{"compound": "cubic scandium(III) oxide", "space_group": "Ia3̄", "system": "substitutional Cr on the Sc site, Wyckoff 8a site, 6-fold coordinated by O, mean neighbour distance 2.12 Å", "method": "r²SCAN with HSE06 band edges", "remark": "the carriers may be the host's own; a charge may not be stable; this method missed its lab check", "most positive stable charge [e]": 3}
{"compound": "single gas-phase pair of neutral He and Ne atoms", "system": "lowest-energy electronic solution found", "method": "scalar-relativistic r²SCAN", "HOMO eigenvalue at an interatomic distance of 0.05 Å [eV]": -4.65, "HOMO eigenvalue at an interatomic distance of 0.07 Å [eV]": -4.58, "HOMO eigenvalue at an interatomic distance of 0.1 Å [eV]": -4.49, "HOMO eigenvalue at an interatomic distance of 0.125 Å [eV]": -4.43, "HOMO eigenvalue at an interatomic distance of 0.15 Å [eV]": -4.37, "HOMO eigenvalue at an interatomic distance of 0.2 Å [eV]": -4.31}
{"compound": "monoclinic zirconium oxide", "space_group": "P2₁/c", "system": "substitutional In on the Zr site, charge -1, atom: Zr with 7 O at 2.00 to 2.29 Å, 3.9 Å from the defect", "method": "r²SCAN", "ground-state partial charge on zirconium from Bader analysis [e]": 2.65, "change in Zr Bader charge relative to the perfect crystal [e]": -0.01}
{"compound": "bare TiN(100)", "system": "reaction acetone → C3H6O* (in which its C bonds to the surface's N), 1.16 nm² cell", "method": "optB88-vdW//r²SCAN+rVV10", "remark": "not checked against measurements", "E(adsorbed products) − E(separated reactants) [eV]": -0.70}
{"compound": "clean NiSi(010) surface (indexed in Pnma with b as the shortest axis)", "system": "Si atom (bonded to 3 Cl and Si; one of 2 alike) of intact adsorbed Si2Cl6, adsorbed at an areal density of 0.89/nm²", "method": "RPBE ΔSCF on r²SCAN+rVV10 geometries", "remark": "its lab check passed, but had no case like this; the thin slab distorts; the surface is metastable, as it has a lower form; at best metastable, as a reacted form is lower", "Si 2p3/2 BE (vs. EF, one-point calibration to experiment) [eV]": 102.90, "ΔEB(Si 2p3/2) relative to the substrate line [eV]": 3.22}
{"compound": "gas-phase dissociation Ge(OH)(OiPr)⁺ → Ge(OiPr) + OH⁺", "method": "ωB97M-V//ωB97X-D3(BJ)", "remark": "not checked against measurements", "0 K dissociation energy [eV]": 8.34}
{"compound": "diamond-cubic germanium", "system": "C interstitial, at the measured lattice, charge 0, Cs symmetry, local vibrational mode: the highest of 3, mainly a stretch of Ge-C", "method": "r²SCAN", "remark": "the ground state's spin is unsure", "harmonic wavenumber ν̃ [cm⁻¹]": 750, "harmonic wavenumber for a supercell of 64 lattice sites with single-k-point sampling [cm⁻¹]": 758, "harmonic vibrational wavenumber after ¹²C → ¹³C isotopic substitution of the defect's C [cm⁻¹]": 724}
{"compound": "B at the Mo(110)/α-quartz SiO₂(0001) coincidence interface with O-terminated SiO₂", "system": "A = 1.19 nm² per solute, coincidence lattice of 17:6 surface meshes, azimuthal rotation 4.7°, SiO₂ strained by -0.9% and -4.3%", "method": "GGA-PBEsol", "remark": "not checked against measurements; an idealized interface, with no sites tried inside the SiO2; the partner has distorted", "min E_seg vs. interstitial solute in bulk Mo (E_seg < 0: segregation favored) [eV]": -1.94}
{"compound": "Al_i in amorphous La₂O₃", "system": "q = +3, cell-to-cell mean", "method": "PBEsol on r²SCAN geometries", "remark": "not checked against measurements; a learned potential made the glass; may be too low, as a lower state was found; a lower path may be missing", "migration energy barrier to a distance of 10 Å, referenced to the lowest site [eV]": 5.17}
{"compound": "amorphous Si₃N₄ with NH₂ and NH surface densities of 4.3 and 4.3 nm⁻², respectively", "system": "intact adsorbed SiCl4, adsorbed at an areal density of 0.86/nm²", "method": "r²SCAN on r²SCAN+rVV10 geometries", "remark": "one small patch, and a learned potential made the glass; the surface is metastable, as it has a lower form; a bond of the surface opens", "adsorbate-induced vacuum level shift relative to the adsorbate-free surface [eV]": 1.58}
{"compound": "Si solute atom at a CSL interface of Mo(110) and Ru(0001)", "system": "one solute per 1.05 nm² of interface, lattice-matched at 15:16 surface cells with a 24.7° twist, mismatch strain of 3% and 0.9% taken up by Ru", "method": "RPBE", "remark": "the same calculation in r2SCAN missed its lab check; an idealized interface, with no sites tried inside the Ru", "Rice-Wang change in work of separation per solute atom, solute on the Ru fracture surface (negative if embrittling) [eV]": 0.02}
{"compound": "free-standing HfO₂ slab (parent phase: tetragonal P42/nmc, orientation: (110), cation layers: 2)", "system": "H₂O adsorbed on both surfaces at 2 per 26 Å² each, indexed to lattice parameters 3.6, 3.6 and 5.2 Å", "method": "PBEsol on r²SCAN+rVV10 geometries", "remark": "not checked against measurements", "ΔE vs. bulk m-phase (P21/c) and free H₂O at 0 K [meV per cation]": -115.4, "E(parent bulk) − E(monoclinic P21/c bulk) [meV per cation]": 134.8}
{"compound": "W (110), bare", "system": "reaction Hf(NEtMe)4 → C12H31HfN4* + H* (by C-H scission; Hf(NEtMe)4 = tetrakis(ethylmethylamido)hafnium) at a full inhibitor layer of butanethiol (bound by BuSH → C4H9* + S* + ½ H2; 2.7 per nm²), less one molecule per cell,, cell footprint 1.48 nm², gas pressure set to 10 Pa", "method": "transition-state theory on optB88-vdW//r²SCAN+rVV10", "remark": "not checked against measurements; a product has no bond to the surface, and might desorb; assumes that the H is carried off; with estimated vibrations", "log10 of net reaction events per site per second at 150 °C, disregarding competing reactions": 4.0, "log10 of net reaction events per site per second at 250 °C, disregarding competing reactions": 2.6, "log10 of net reaction events per site per second at 350 °C, disregarding competing reactions": 1.1}
{"compound": "a-InGaZnO (In:Ga:Zn = 1:1:2) with one O atom replaced by N", "system": "3-site average, replaced O surrounded by 2 In and 2 Zn", "method": "HSE", "remark": "a learned potential made the glass; not checked against measurements, and a related check on crystals missed", "E(+/−) - E_VBM [eV]": 1.53}
{"compound": "fluorite-type cobalt disilicide", "space_group": "Fm3̄m", "system": "migration of the P_Si–V_Si pair, path: the lowest for long-range travel", "method": "RPBE", "remark": "not checked against measurements", "lowest principal value of the migration dipole tensor, P_saddle − ⟨P_ground⟩ with the ground state averaged over its orientations (positive when it dilates the lattice) [eV]": -3.3, "middle eigenvalue of ΔP = P_saddle − ⟨P_ground state⟩, with ⟨ ⟩ the average over orientations (positive for lattice expansion) [eV]": -0.9, "max. principal value of the migration dipole tensor, transition state minus orientational average of the ground state (> 0 for expansion) [eV]": 15.1}
{"compound": "methyl-functionalized amorphous SiO₂ (model of SiOCH) with 2.8 Si-CH₃/nm² and 1.4 OH/nm²", "system": "reaction O-H* + TaCl5 → O-TaCl4* + HCl, cell footprint 1.45 nm², gas pressure set to 10 Pa", "method": "transition-state theory on ωB97M-V//r²SCAN+rVV10", "remark": "r2SCAN+rVV10 missed its lab check on sticking probabilities; one patch of a glass that a learned potential made; the slab may have a lower form", "log10 of net reaction events per site per second at 150 °C, disregarding competing reactions": 3.2, "log10 of net reaction events per site per second at 250 °C, disregarding competing reactions": 2.4, "log10 of net reaction events per site per second at 350 °C, disregarding competing reactions": 1.9, "log10 of net reaction events per site per second at 450 °C, disregarding competing reactions": 1.5}
{"compound": "otherwise clean GaN(10-10)", "system": "reaction NH2* → NH* + H* (decomposition of an adsorbed fragment; the group's H moves to a surface N atom that is three or more bonds from its site, and its N atom bonds to a surface Ga atom that is two bonds from its site) at two bonded surface atoms (Ga-NH2 and N-H), 1.32 nm² cell", "method": "r²SCAN+rVV10", "remark": "not checked against measurements", "reaction energy (ΔE_rxn) [eV]": 0.31}
{"compound": "Ru (0001), bare", "system": "reaction AlMe3 → AlMe2* + Me* (AlMe3 = trimethylaluminium) at a full inhibitor layer of bis(dimethylamino)dimethylsilane (bound by SiMe2(NMe2)2 → SiC6H17N2* + ½ H2; 1.9 per nm²), less one molecule per cell,, 1.57 nm² surface unit cell", "method": "rev-vdW-DF2//r²SCAN+rVV10", "remark": "not checked against measurements; an unconfirmed saddle", "energy of the transition state with respect to the separated reactants [eV]": -1.90}
{"compound": "the gas-phase dissociative ionization e⁻ + W(CO)3(N2) → W(CO)3⁺ + N2 + 2 e⁻", "method": "ωB97M-V//ωB97X-D3(BJ)", "remark": "not checked against measurements; far from the other functionals", "thermodynamic threshold (T = 0 K) [eV]": 8.71}
{"compound": "pseudomorphic Zr film on V(100)", "system": "3 ML", "method": "r²SCAN+rVV10", "remark": "the slab's magnetism may be an artefact", "work function [eV]": 4.06, "min. distance, first deposited layer to substrate vanadium atoms [angstrom]": 2.88, "absolute value of the Hirshfeld-projected spin moment per atom, top layer [μ_B]": 0.42, "d-band center (εd) of the topmost layer relative to EF [eV]": 1.60}
{"compound": "amorphous In-Ga-Zn oxide (In:Ga:Zn = 2:3:1)", "system": "H atom (neighbours Ga at 1.59 Å (which has 3 O), In at 2.16 Å (5 O); nearest O at 2.45 and 2.60 Å) at interstitial H (charge -1; as H on metal; nearest metals Ga at 1.6 Å, In at 2.2 Å, Ga at 3.0 Å, Zn at 3.0 Å and Ga at 3.3 Å)", "method": "HSE06 on r²SCAN geometries", "remark": "such values missed their lab check, which had only other elements; a learned potential made the glass; usually not the lowest form at this charge; includes a lasting rearrangement of the glass", "²H quadrupole coupling C_Q (eQV_zz/h) [MHz]": 0.083, "η (EFG)": 0.08}
{"compound": "gaseous Pt(SiH3)2(CH3)2(CO)", "method": "ωB97X-D3(BJ)", "remark": "a species has a lower, rearranged form", "total dipole moment [D]": 0.79}
{"compound": "the gas-phase ligand exchange SiCl4 + Al(CH3)3 → SiCl3CH3 + Al(CH3)2Cl", "method": "PBE0-D3(BJ)//ωB97X-D3(BJ)", "remark": "not checked against measurements", "heat of reaction ΔH at 298 K [kJ/mol]": -104.9}
{"compound": "indium gallium zinc oxide (InGaZnO₄)", "space_group": "P2/m", "system": "substitutional Al on the Ga site neighboring a F interstitial, Ga and Zn ordered in rows, charge 0, spin 1/2, about C1 symmetry, nucleus: Al with 1 F at 1.78 Å and 5 O at 1.83 to 2.07 Å, part of the defect, 2.07 Å from the atom with the most spin", "method": "DD-PBE0 on HSE06 geometries", "²⁷Al quadrupolar coupling constant [MHz]": -8.46, "atomic spin population (Voronoi partitioning) [electrons]": -0.003}
{"compound": "thermal ALD of TiSi2 on Si-terminated C54-TiSi2(111) from TiCpCl3, then Si2Cl6, then H2", "system": "doses: 10 Pa for 2 s then 100 Pa for 10 s then 100 Pa for 10 s, with 5 s purges", "method": "a mean-field microkinetic model on optB88-vdW//rev-vdW-DF2 (worse than guessing on published processes)", "remark": "this model missed its lab check; the model has no sink for the precursor's carbon, so any that stays limits growth; saturation is unsure, as dense layers rebuild the surface; no growth of TiSi2, with solid TiCl3 favoured; that may be false, as this functional puts deposition too far uphill", "net growth per cycle (GPC) of Si at 100 °C [atoms/nm²]": 0.00, "net growth per cycle (GPC) of Ti at 100 °C [atoms/nm²]": 0.00}
{"compound": "organosilicate glass (SiCOH) with CH2 as a quarter of its bridges (modelled as Si32C16O48H32)", "system": "reaction Si-O + HCl → Si-Cl + H-O of one molecule with one Si-O bond, at one 1.62 Å bond picked as typical, with the attacked Si bonded to 3 O and 1 C, and the leaving O to 2 Si at an angle of 142° to the bond", "method": "rev-vdW-DF2 on r²SCAN+rVV10 geometries", "remark": "the same calculation in r2SCAN+rVV10 missed its lab check on reaction energies; the glass is a bond-switching model; the attacked bond doesn't fully break", "energy of reaction from the separated gas molecule and glass, negative when energetically favored [eV]": 1.42}
{"compound": "CH3I adsorbed on Co/Si-terminated CoSi(100)", "method": "r²SCAN+rVV10//rev-vdW-DF2", "remark": "the same calculation in rev-vdW-DF2 missed its lab check; the slab's lower magnetic state isn't used", "adsorption energy E_ads (negative = bound) [eV]": -1.14, "formation energy w.r.t. CH₄(g) + HI(g) + H₂(g) [eV]": -0.41}
{"compound": "clean w-ZnO(101̄0)", "system": "etch step COF2(g) → COF (on 1 O and 1 Zn) + F (on 2 Zn) (COF2 breaking its C-F bond), 1.34 nm² supercell", "method": "r²SCAN+rVV10", "remark": "not checked against measurements; the path starts from an adduct", "adsorption energy E_ads before reaction (negative = exothermic) [eV]": -1.49}
{"compound": "fluorinated (1̄11) surface of monoclinic ZrO₂ with 18.0 F atoms per nm²", "system": "reaction ZrCl2* + F* + HCl(g) → ZrCl3* + HF(g) at a top Zr atom (originally bonded to already come out onto the surface, 6.4 Å from its site, and has 6 F), reconstructed surface, 1.33 nm² cell", "method": "RPBE//r²SCAN+rVV10", "remark": "not checked against measurements; the surface has many rebuilt forms, and lower ones may exist; the surface is metastable, as it has a lower form", "energy of reaction for ligand uptake [eV]": 0.37}
{"compound": "As substituting for Si at the coincidence interface of B20 CoSi(001) with Ta-terminated WC-type TaN(0001)", "system": "minimum-energy site, areal solute density 1/1.54 nm⁻², commensurate 8:21 surface cells, θ = 0°, ε(TaN) = -0.5%, -1.5%", "method": "r²SCAN", "remark": "an idealized interface, with no sites tried inside the TaN; the host has moments that may be an artifact; the interface was relaxed in a higher electronic state", "closest As-Co separation at the solute atom [angstrom]": 2.32, "closest As-Si separation at the solute atom [angstrom]": 2.56, "closest As-Ta separation at the solute atom [angstrom]": 2.66, "As solute charge from Bader analysis [e]": -0.47, "V_Voronoi of the As solute [Å³]": 13.2}
{"compound": "freestanding (001)-oriented HfO₂ thin film 6 cation layers thick, cut from the ferroelectric orthorhombic Pca2_1 phase", "system": "c as the polar axis, (1×2) cell, adsorbates: 2 OH⁻ (positive face) and 2 H⁺ (negative face), defects per 52 Å² cell: 1 Ba_Hf and 1 V_O, dopant site: outermost cation layer at the positive polar face", "method": "r²SCAN+rVV10", "remark": "not checked against measurements", "solution energy (taking up rock-salt BaO and giving off monoclinic HfO2) [eV per Ba]": -1.859}
{"compound": "gas-phase fragmentation of the ScCl₃(PH₃)⁻ anion to ScCl₃⁻ and neutral PH₃", "method": "ωB97M-V//ωB97X-D3(BJ)", "remark": "not checked against measurements", "0 K dissociation energy [eV]": 0.11}